Computed values

Sb₂TeSe₂ (R3m), start: HSE06 by G0W0@HSE06 (with r2SCAN's spin-orbit coupling added) -> smallest direct quasiparticle gap from G0W0 on top of HSE06, including SOC 0.32 eV, G0W0+SOC offset of the lowest direct gap above the band gap (HSE06 starting point) 0.00 eV